Calculated properties

| Compound | Symmetry | Case | Theory | Remark | Result |
|---|---|---|---|---|---|
| fluorinated w-ZnO(10-10), 11.9 F nm⁻² | - | C atom (bonded to 3 H and Si; one of 3 alike) of intact adsorbed SiMe3Cl, coverage = 0.75/nm2 | PBEsol ΔSCF on r2SCAN+rVV10 geometries | not checked against measurements; the surface is metastable, as it has a lower form; at best metastable, as a reacted form is lower; a bond of the surface opens | C 1s CLS (ref.: C bonded to 3 H and 1 Si in gas-phase TMSCl) 0.43 eV |
| a-InGaZnO4 with OH coverage of 6.9 nm⁻² | - | C atom (bonded to H and 2 C; one of 5 alike) of intact adsorbed aniline, coverage = 0.86/nm2 | HSE06 ΔSCF on r2SCAN+rVV10 geometries | not checked against measurements; one small patch, and a learned potential made the glass; the surface is metastable, as it has a lower form | C 1s BE shift vs. C bound to H and 2 C in aniline vapor, averaged over 5 such atoms -0.02 eV |
| bare cubic TaN(100), distorted | - | C atom (bonded to 3 H and C; one of 2 alike) of intact adsorbed Ru(EtCp)2, coverage 0.65 per nm² | PBEsol ΔSCF on r2SCAN+rVV10 geometries | not checked against measurements; the thin slab distorts; the surface is metastable, as it has a lower form; a lower magnetic state wasn't used; partly dissociated, with a bond stretched by over 18%; the slab is probably too thin, so it may be 0.4 eV off; a bond of the surface opens; the hole is probably overscreened in this small cell; a charge-transfer final state, so the main line may lie higher | core-level C 1s binding-energy shift (relative to C bonded to 3 H and C in gaseous Ru(EtCp)2, after adding the adsorbate-free surface's work function) -0.98 eV |
| a-Al2O3 with OH coverage of 7.2 nm⁻² | - | C atom (bonded to 2 H, O and C; one of 4 alike) of intact adsorbed Hf(OEt)4, coverage = 0.45/nm2 | r2SCAN ΔSCF on r2SCAN+rVV10 geometries | not checked against measurements; one small patch, and a learned potential made the glass; the surface is metastable, as it has a lower form; a bond of the surface opens | core-level C 1s binding-energy shift (relative to C bonded to 2 H, O and C in gaseous Hf(OEt)4) -1.01 eV; initial-state part of the C 1s shift (relative to C bonded to 2 H, O and C in gaseous Hf(OEt)4) -0.22 eV; final-state (screening) part of the C 1s shift (relative to C bonded to 2 H, O and C in gaseous Hf(OEt)4) -0.79 eV |
| α-quartz SiO2(10-10) with 7.6 vicinal silanols per nm² | - | C atom (in C3H9Si; bonded to 3 H and Si; one of 3 alike) of the adsorbed product of the step O-H* + SiMe3(NMe2) → O-SiMe3* + HNMe2, coverage = 0.76/nm2 | r2SCAN ΔSCF on r2SCAN+rVV10 geometries | not checked against measurements; the product may have lower forms | C 1s binding energy shift vs. C bound to 3 H and Si in gas-phase DMATMS -0.17 eV |
| Si-terminated bare CoSi2(111) surface (outermost trilayer Si-Co-Si) | - | C atom (in a molecule with no bond to the surface; bonded to 3 H and C; one of 3 alike) of intact adsorbed GaEt3, coverage = 0.91/nm2 | r2SCAN ΔSCF on r2SCAN+rVV10 geometries | not checked against measurements; at best metastable, as a reacted form is lower | C 1s core-level shift vs. C bonded to 3 H and C in gaseous TEGa (adsorbate-free surface work function added) -1.65 eV; initial-state part of the C 1s shift (relative to C bonded to 3 H and C in gaseous GaEt3, after adding the adsorbate-free surface's work function) 0.17 eV; final-state (screening) part of the C 1s shift (relative to C bonded to 3 H and C in gaseous GaEt3, after adding the adsorbate-free surface's work function) -1.82 eV |
| BN (boron nitride) | F-43m | (C_B + H_i) complex, charge -2, atom: C with 1 H at 1.03 Å, 2 N at 1.47 Å and 1 B at 1.59 Å, part of the defect | HSE06 ΔSCF on r2SCAN geometries | such values missed their lab check | C 1s core-level binding energy shift relative to substitutional C on the N site in charge state -1 2.20 eV |
| bare Cu2O(111) surface | - | C atom (in CH3; bonded to 3 H, and to O of the surface) of reacted AlMe2(OiPr) (split into C4H10AlO (on Cu and O) and CH3 (on O)), coverage = 0.81/nm2 | PBEsol ΔSCF on r2SCAN+rVV10 geometries | not checked against measurements; another termination may be more stable; the surface is metastable, as it has a lower form; includes a rearrangement of the slab; other products may be lower; less sure, as electrons probably drifted into a level that the hole pulls down | ΔBE(C 1s) vs. C bonded to 3 H and Al in AlMe2(OiPr)(g) 1.65 eV |
| clean Co(0001) surface | - | C atom (in C2H6Al; bonded to 3 H and Al; C-Al 1.95 Å) of the adsorbed product of the step AlHMe2 → AlMe2* + H*, coverage = 1.19/nm2 | RPBE ΔSCF on r2SCAN+rVV10 geometries | not checked against measurements; the product may have lower forms | core-level C 1s binding-energy shift (relative to C bonded to 3 H and Al in gaseous AlHMe2, after adding the adsorbate-free surface's work function) -1.57 eV |
| O-covered W(110) (0.50 ML, threefold sites, 2×1) | - | C atom (in C6H18N3Ti; bonded to 3 H and N; one of 6 alike) of the adsorbed product of the step Ti(NMe2)4 → Ti(NMe2)3* + NMe2*, coverage = 0.88/nm2 | r2SCAN ΔSCF on r2SCAN+rVV10 geometries | not checked against measurements; the product may have lower forms | core-level C 1s binding-energy shift (relative to C bonded to 3 H and N in gaseous Ti(NMe2)4, a mean over 8 such atoms, after adding the adsorbate-free surface's work function) -0.60 eV; initial-state part of the C 1s shift (relative to C bonded to 3 H and N in gaseous Ti(NMe2)4, a mean over 8 such atoms, after adding the adsorbate-free surface's work function) 1.20 eV; final-state (screening) part of the C 1s shift (relative to C bonded to 3 H and N in gaseous Ti(NMe2)4, a mean over 8 such atoms, after adding the adsorbate-free surface's work function) -1.80 eV |
| (001)-oriented anatase TiO2 after surface hydroxylation (4.7 × 10¹⁴ terminal OH groups/cm²) | - | C atom (in C2H6Ga; bonded to 3 H and Ga; one of 2 alike) of the adsorbed product of the step O-H* + GaMe3 → O-GaMe2* + CH4, coverage = 0.78/nm2 | HSE06 ΔSCF on r2SCAN+rVV10 geometries | not checked against measurements; the real surface's full reconstruction is left out; the product may have lower forms | EB(C 1s) − EB(C 1s, C bonded to 3 H and Ga in gas-phase GaMe3) -0.93 eV |
| SiO2 on the polar faces of 4H-SiC (model 4) | - | C atom (bonded to 3 Si at 1.88 to 1.90 Å and 1 P at 1.89 Å; bonded to the added P; 1.3 Å into the 4H-SiC from the interface at the Si face (0001) of 4H-SiC) at a C dangling bond (backed by three C, a C on a Si site of the top layer) with P in place of the C (charge 0; 0.6 Å into the 4H-SiC from the interface at the Si face (0001) of 4H-SiC) in a stack | r2SCAN ΔSCF on HSE06 geometries | atoms' shifts narrowly missed their lab check; one small model of the interface | C 1s chemical shift relative to the same atom in the absence of the defect -0.27 eV |
| clean Mo(110) surface | - | C atom (bonded to 3 H and Si; one of 3 alike) of intact adsorbed SiMe3(OMe), coverage = 0.89/nm2 | RPBE ΔSCF on r2SCAN+rVV10 geometries | not checked against measurements; the hole is probably overscreened in this small cell; a charge-transfer final state, so the main line may lie higher | core-level C 1s binding-energy shift (relative to C bonded to 3 H and Si in gaseous SiMe3(OMe), after adding the adsorbate-free surface's work function) 0.01 eV |
| clean Cu(110) surface | - | C atom (in C2H5Zn; bonded to 3 H and C) of the adsorbed product of the step ZnEt2 → ZnEt* + Et*, coverage = 0.93/nm2 | RPBE ΔSCF on r2SCAN+rVV10 geometries | not checked against measurements; the product may have lower forms | ΔBE (C 1s, adsorbate-free surface WF added) vs. C bonded to 3 H and C in DEZn gas -1.73 eV |
| hydroxylated hexagonal La2O3(0001), with 10.0 OH per nm² | - | C atom (in C9H24HfN3; bonded to 3 H and N; one of 3 alike) of the adsorbed product of the step O-H* + Hf(NEtMe)4 → O-Hf(NEtMe)3* + HNEtMe, coverage 0.83 per nm² | r2SCAN ΔSCF on r2SCAN+rVV10 geometries | not checked against measurements; one of several forms of this termination; the surface is metastable, as it has a lower form; the product may have lower forms; a little less sure, as it converged slowly | core-level C 1s binding-energy shift relative to C bonded to 3 H and N in gaseous Hf(NEtMe)4, a mean over 4 such atoms -1.46 eV; ΔEFS for C 1s relative to C bonded to 3 H and N in gaseous Hf(NEtMe)4, mean of 4 such atoms -0.79 eV |
| a-Si2N2O terminated by NH2 (1.7 nm⁻²), OH (3.4 nm⁻²) and NH (3.4 nm⁻²) | - | C atom (bonded to 3 H and Al; one of 3 alike) of intact adsorbed AlMe3, coverage = 0.85/nm2 | HSE06 ΔSCF on r2SCAN+rVV10 geometries | not checked against measurements; one small patch, and a learned potential made the glass; the surface is metastable, as it has a lower form | C 1s binding energy shift relative to C bonded to 3 H and Al in gas-phase trimethylaluminum -1.59 eV |